First-principles data

monoclinic HfO2, substitutional Bi on the Hf site (Bi_Hf), charge -1, atom: Hf with 7 O at 1.99 to 2.25 Å, 3.9 Å from the defect / r2SCAN ΔSCF (remark: such values missed their lab check, which had only other elements; the frozen core may make Hf's shifts 10 to 20% too large) / EB(Hf 4f) − EB(Hf 4f, perfect crystal) -0.31 eV / Hf 4f initial-state CLS vs. defect-free bulk -0.27 eV / final-state contribution to the Hf 4f core-level shift relative to the perfect crystal -0.04 eV
gas-phase dissociative ionization e⁻ + ZrCl4(NCMe) → ZrCl3(NCMe) + Cl⁺ + 2 e⁻, NCMe: acetonitrile / B2GP-PLYP-D3(BJ)//ωB97X-D3(BJ) (remark: not checked against measurements) / Eth (thermochemical, 0 K) 17.63 eV
vacancy-compensated Y-doped Pca2₁ Hf0.5Zr0.5O2, Y on 6.25% of cation sites and vacancies on 1.56% of O sites, (111) film, -2% biaxial strain, Hf15Zr15Y2O63 SQS cell, single domain, axis 1 = long axis, axis 3 ∥ P (fluorite reference) / DFT (r2SCAN) (remark: not checked against measurements) / elastic stiffness C11 398 GPa / elastic stiffness C22 402 GPa / elastic stiffness C33 398 GPa / elastic stiffness C23 139 GPa / elastic stiffness C13 134 GPa / elastic stiffness C12 169 GPa
wurtzite AlN with Mg on 16.7% of the cation sites and Ta on 8.33% of the cation sites, (0001) film at +3% biaxial strain, one quasi-random Al36Mg8Ta4N48 cell, single domain / DFT-PBEsol (remark: not checked against measurements) / elastic stiffness C11 279 GPa / elastic stiffness C12 102 GPa / elastic stiffness C13 110 GPa / elastic stiffness C33 168 GPa / elastic stiffness C44 109 GPa
reaction MoCp(CO)2* → MoCp(CO)* + CO* on Mo(111) / r2SCAN+rVV10//rev-vdW-DF2 (remark: this method puts whole depositions too far uphill) / energy change of the surface reaction, each species adsorbed on its own -0.07 eV
Si substituting for Ti at the metastable form of the coincidence interface of C54 TiSi2(001) with N-terminated TiN(111), one antisite atom per 1.38 nm², matched at 7:19 surface cells, rotated by 4.2°, TiN strained by -3.1% and -3.6%, with a the shortest axis and c the longest / RPBE (remark: the same calculation in r2SCAN missed its lab check; an idealized interface, with no sites tried inside the TiN; the clean interface may be only metastable; the fracture surfaces are metastable; the host has moments that may be an artifact; the conductor would break within itself first) / Rice–Wang ΔW_sep per antisite atom (TiSi2 fracture surface, < 0 embrittling) -1.88 eV
surface reaction SiH2F* → SiH2* + F* on the Si-terminated MnP-type RhSi(011) surface (axes b < a < c) / harmonic transition-state theory on rev-vdW-DF2 (remark: this method missed its lab check on barriers) / log10(kf/s⁻¹) at 200 °C 10.5 / log10(kf/s⁻¹) at 300 °C 10.9 / log10(kf/s⁻¹) at 400 °C 11.1 / log10 kb (s⁻¹ per site, unit coverages) at 300 °C 8.6
a free-standing (100) film of 6 cation layers cut from polar orthorhombic (Pca21) Hf0.5Zr0.5O2, polar axis c, Hf and Zr in alternate planes, at +3% biaxial strain, bare / r2SCAN+rVV10 (remark: not checked against measurements) / E_bulk(parent crystal, same strain) − E_bulk(monoclinic P21/c, unstrained) 122.6 meV per cation
amorphous Al2O3 with 7.2×10¹⁴ OH/cm², reaction O-H* + Mo(PhEt)2 → O-Mo(PhEt)(PhEt·H)* (Mo(PhEt)2 = bis(ethylbenzene)molybdenum), cell footprint 2.22 nm² / rev-vdW-DF2//r2SCAN+rVV10 (remark: not checked against measurements; one patch of a glass that a learned potential made; other bonds change too; the slab has a lower form) / reaction energy from the separated reactants to the adsorbed products, with the surface annealed -0.82 eV
the gas-phase reaction SnHEt3 → SnHEt2 + Et / a collision-limit estimate on ωB97M(2)//PBE0-D3(BJ) (remark: not checked against measurements) / log10 of the upper limit to the high-pressure-limit rate constant (s⁻¹) at 200 °C -10.5 / log10 of the upper limit to the high-pressure-limit rate constant (s⁻¹) at 300 °C -5.1 / log10 of the upper limit to the high-pressure-limit rate constant (s⁻¹) at 400 °C -1.4
Al at a Co site of the [001] Σ5 (310) symmetric tilt grain boundary in C1 (CaF2-type) CoSi2, Co-site substitution, d = 0.2 Å from the GB plane, GB area per solute 0.89 nm² / DFT (r2SCAN) (remark: not checked against measurements) / energy of the segregated solute minus that of the solute on a substitutional site in bulk CoSi2 -2.25 eV
(2×1)-reconstructed Si(100) surface with each dimer atom capped by a single H, band of the C-C stretch of CH3 bonded to C (mixed with the wag of CH2 bonded to C and Si; one mode per cell) at the reacting site after the step Si-H* + Si(nPr)Cl3 → Si-Si(nPr)Cl2* + HCl, cell covering 1.2 square nanometres / r2SCAN+rVV10 (remark: the product may have lower forms) / mean internuclear distance r of the bonds taking part in the stretch 1.524 Å / k∥ (Cartesian, interatomic, along the bond) 18.2 eV/Å² / contribution of the assigned motion to the band 53 %
perovskite phase of CaTiO3, film with -2% biaxial strain in the (111) plane, P21/c symmetry, pseudocubic frame with a ≤ b ≤ c, single-domain state at constant strain and 0 K / DFT-PBEsol (remark: the same calculation in r2SCAN+rVV10 missed its lab check; r2SCAN+rVV10 overestimates undoped CaTiO3's permittivity) / mean zero-frequency dielectric permittivity ε(0) 227 / static εr perpendicular to the film surface 263 / εa(0) 128 / static permittivity εb 277 / static permittivity parallel to the c axis 277
(100) face of bare copper, ordered monolayer of the thiol C6H6S (R-SH → RS* + ½ H2, R = phenyl), 4.51 molecules per square nanometre, with 2 in the computational cell / r2SCAN+rVV10 on rev-vdW-DF2 geometries (remark: not checked against measurements) / substrate work function before coating 4.65 eV
the gas-phase dissociation HfF4(NMe3)⁺ (in loosely held pieces) → HfF4 + NMe3⁺ / ωB97M-V//ωB97X-D3(BJ) (remark: not checked against measurements) / ΔE_diss(0 K) 0.21 eV
rutile SnO2 in P42/mnm, B on O's site / HSE06 + a hydrogenic model with r2SCAN's band mass (remark: the host's gap may be too narrow) / E(2+/3+) - E_VBM 2.64 eV / E_CBM - E(2+/3+) 0.22 eV / E(+/2+) - E_VBM 2.76 eV / E_CBM - E(+/2+) 0.10 eV / E(0/+) - E_VBM 2.84 eV / E_CBM - E(0/+) 0.03 eV